Simulation summary

1. MgZnO2 (magnesium zinc oxide) (Pmc2_1, no. 26): r²SCAN+rVV10 enthalpy of formation -2.3 eV atom⁻¹
2. Ga2AlP3 (P3m1): GGA-PBE cell length a 3.894 Å, lattice parameter c 9.535 Å
3. Al2PSb (P-4m2), neutral Al vacancy, 32-atom cell, from the pure elements: DFT-LDA (remark: doubtful: it includes the strain energy of another functional's geometry) formation energy 2.9 eV
4. SrAgSF (P4/nmm, no. 129): PET-OMat-S (machine-learned potential) volume per atom 19 Å³ per atom
5. La2ScAlO6 (lanthanum scandium aluminum oxide) (R-3, no. 148), (11-20) surface plane, 5.6 Å film: GGA-PBE nearest-neighbor distance averaged over all atoms 1.993 Å, slab thickness d between the centres of the outermost atoms 4.817 Å, min. internuclear distance 1.844 Å
6. GeSi4 (R-3m): r²SCANh calculated largest energy gap near the Fermi level 1.207 eV, calculated energy separation between the highest filled and lowest empty states 1.207 eV; vs measured: Si0.8Ge0.2 (alloy, amorphous): optical gap 1.62 eV (film, hydrogenated (a-Si1-xGex:H), glow discharge)
7. CaCdZn2Br8 (calcium cadmium zinc bromide) (P-1, no. 2): PBE+D3(BJ) conduction-band effective mass 0.30 m_0
8. MgZnSe2 (magnesium zinc selenide) (P6_3mc, no. 186): PBE+D3(BJ) (remark: doubtful: it includes the strain energy of another functional's geometry) enthalpy of formation -0.9 eV atom⁻¹
9. Co2AlSi2 (cobalt aluminum silicide) (P-3m1, no. 164), (11-20) surface plane, 3.9 Å film: GGA-PBE calculated band gap E_g 0.0 eV
10. Si2GeN4 (P21/m), (010) surface, 4.4 Å film: GGA-PBEsol ionization potential 6.0 eV
11. K2NiF4-type Ba2PbO4 (0 0 1), 6.6 Å film: PBE+D3(BJ) electron affinity χ 2.1 eV
12. BiAsSe2Te (R3m, no. 160), nanosheet, 3 layers: SevenNet-l3i5+D3(BJ) (machine-learned potential) cleavage energy E_cl 0.3 J/m^2